Computed values

Q: What does r²SCAN give for neutral O in an interstitial position in ytterbium dialuminide (Fd-3m) (24-atom simulation cell) (remark: doubtful: the average over energy may be far from the value at the Fermi level itself, and can even change the other way)?
A: The electronic DOS in a window of about ±0.4 eV centered on the Fermi energy is 2.977 states/eV per atom.

Task: estimate the r²SCAN result for a (1 0 0)-oriented strontium zinc oxide surface (Pnma) (11.6 Å slab) (remark: doubtful: the cells may differ in a second way, such as a distortion that only some of them made, so their differences needn't come from the stated change).
Answer: electron affinity (EA) 3.66 eV

Q: What does vdW-DF2 give for a (1 1 0)-oriented intermetallic Mg3Au4Zn surface (P4/mmm) (11.5 Å slab)?
A: The workfunction is 4.49 eV.

Task: estimate the PBEsol result for a neutral S-on-Ag antisite in barium lanthanum silver sulfide BaLaAgS3 (P21/m) (24-atom simulation cell) (remark: doubtful: the moment doesn't fit the electron count, so bands are partly filled on this k-mesh).
Answer: calculated max. energy gap near EF 0.950 eV and calculated ε(lowest unoccupied) − ε(highest occupied) 0.000 eV

Q: What does HSE06 give for an In-on-Cd substitution (site 1 of 2) in Zn2Cd2S3Se (R3m) (1-in-8 replacement)?
A: The calculated max. energy gap near EF is 1.767 eV and the calculated ε(lowest unoccupied) − ε(highest occupied) is 0.000 eV.

Q: What does PBEsol give for CuPt3Pd3Co4Fe (Pm)?
A: The atomic volume is 13.0 Å3/atom.

Task: estimate the r²SCAN result for a neutral P monovacancy in Al7P2As5 (Imm2) (28-site supercell, all Δμ = 0 relative to the elemental phases).
Answer: formation energy 4.53 eV

Task: estimate the r2SCAN+SOC result for Ga3In3As2Sb4 (Cm) (remark: doubtful: it includes the strain energy of another functional's geometry).
Answer: ΔHf -0.27 eV per atom

Q: What does PBEsol give for the (11-20) surface of molybdenum chromium ruthenium nitride Mo2CrRuN4 (P3m1) (7.0 Å slab)?
A: The workfunction is 4.48 eV.

Q: What does HSE06 give for a neutral La vacancy in LaRu2Sb2 (P4/nmm) (30-atom cell, from the pure elements) (remark: doubtful: it includes the strain energy of another functional's geometry)?
A: The formation energy is 4.94 eV.

Task: estimate the r²SCAN result for a Nb-on-Sc substitution in scandium zirconium tin carbide ScZrSnC (P-3m1) (1-in-8 replacement).
Answer: a 3.369 Å, length of lattice vector c 14.61 Å, mean dopant–neighbour distance over the 3 closest atoms 2.150 Å and ΔV/V (per-atom volumes) -1.188 %

Q: What does HSE06 give for Cd substituting for Au in AuCr4GaS8 (F-43m) (1 in 4) (remark: not the ground state)?
A: The electronic DOS in a window of about ±0.4 eV centered on the Fermi energy is 0.059 states/eV per atom, the total magnetization of the cell is 47 μB and the largest local spin magnetic moment μ_spin is 2.896 μB.

Q: What does HSE06+BSE give for gadolinium tantalate (P2/c) (remark: doubtful)?
A: The binding energy Eb of the lowest-energy direct exciton is 0.976 eV and the refractive index at λ = 589 nm from the Bethe–Salpeter equation is 2.137.

Task: estimate the r²SCAN result for a (1 0 0)-oriented intermetallic Hf2Rh2In surface (P4/mbm) (3.8 Å slab).
Answer: average nearest-neighbour interatomic distance 2.695 Å, slab thickness between the outermost nuclei 2.619 Å and shortest nearest-neighbor distance 2.601 Å

Q: What does r2SCAN+D3(BJ) give for a 2D sheet of HgTeCl (P-1) (1L)?
A: The ionization energy is 5.62 eV.

Task: estimate the vdW-DF2 result for a (0001)-oriented intermetallic TaMo6 surface (R-3m) (19.1 Å slab).
Answer: electronic DOS in a window of about ±0.2 eV centered on the Fermi energy 0.689 states/eV per atom

Task: estimate the PBEsol result for the (0 1 0) surface of strontium calcium oxide SrCa4O5 (C2/m) (6.8 Å slab).
Answer: ionization energy 3.59 eV

Task: estimate the PBEsol result for a Ge-on-Sb substitution in Y3SbO7 (Cmcm) (1-in-4 replacement) (remark: doubtful: the moment doesn't fit the electron count, so bands are partly filled on this k-mesh).
Answer: total magnetization of the cell 0.642 μB and largest local spin magnetic moment μ_spin 0.112 μB

Q: What does HSE06 give for a neutral Ti vacancy (next to 2 C and 4 N) in Ti4CrCN4 (C2/m) (30-atom cell, from the pure elements) (remark: not the ground state; doubtful: it includes the strain energy of another functional's geometry)?
A: The formation energy is 4.49 eV.

Q: What does r²SCAN give for CdLi2SiS4 (I-4)?
A: The harmonic mean of the directional hole effective masses is 1.364 m₀.

Task: estimate the PBEsol result for a neutral F interstitial in MgV2ZrO6 (R3) (40-atom cell).
Answer: total magnetization of the cell 15 μB and largest local spin magnetic moment μ_spin 1.499 μB

Q: What does optPBE-vdW give for intermetallic Rh3Al2Pt22 (Fmm2) (middle dopant pair) (remark: doubtful: it includes the strain energy of another functional's geometry)?
A: The pair binding energy (negative = bound) is 0.046 eV.

Task: estimate the HSE12s result for the (1 0 0) surface of barium yttrium bismuth sulfide Ba2Y2Bi2S (I4/mmm) (5.2 Å slab).
Answer: workfunction 2.43 eV

Task: estimate the HSE06 result for a Pb-on-P substitution in skutterudite iridium triphosphide (1-in-24 replacement).
Answer: calculated max. energy gap near EF 0.330 eV and calculated ε(lowest unoccupied) − ε(highest occupied) 0.000 eV

Task: estimate the PET-MAD-S 1.6 (machine-learned potential) result for the yttrium scandium phosphide YSc5P6 (C2/m).
Answer: atomic volume 19.5 Å3/atom

Q: What does r²SCAN give for GaAl3Se3S2 (Cm)?
A: The ΔHf is -0.76 eV per atom.

Q: What does r2SCAN+SOC give for a (1 0 0)-oriented intermetallic Pt5Ag4 surface (I4/mmm) (8.5 Å slab)?
A: The surface energy per unit area is 1.76 J m⁻².

Q: What does LDA give for neutral B in an interstitial position in barium zinc germanide Ba3Zn4Ge2 (C2/m) (27-site supercell, all Δμ = 0 relative to the elemental phases) (remark: doubtful: it includes the strain energy of another functional's geometry)?
A: The formation energy is 1.81 eV.

Q: What does PBEsol give for InTeS (P21/c)?
A: The bulk modulus K is 37 GPa.

Task: estimate the r²SCAN result for a Fe-on-Al substitution (site 3 of 3) in intermetallic Co5NiAl6 (P2/m) (1-in-18 replacement) (remark: doubtful).
Answer: a 6.334 Å, lattice parameter b 2.837 Å, length of lattice vector c 8.041 Å, mean dopant–neighbour distance over the 8 closest atoms 2.444 Å and ΔV/V (per-atom volumes) 1.050 %

Task: estimate the r²SCAN result for intermetallic Pd3Ni7 (C2/m).
Answer: electronic DOS in a window of about ±0.2 eV centered on the Fermi energy 1.203 states/eV per atom, electron spin polarization in an energy window around EF -78.03 % and largest local spin magnetic moment μ_spin 0.921 μB

Task: estimate the PBEsol result for Pt substituting for Au (site 4 of 7) in Au13Cu3 (Amm2) (1 in 26).
Answer: electronic DOS in a window of about ±0.4 eV centered on the Fermi energy 0.293 states/eV per atom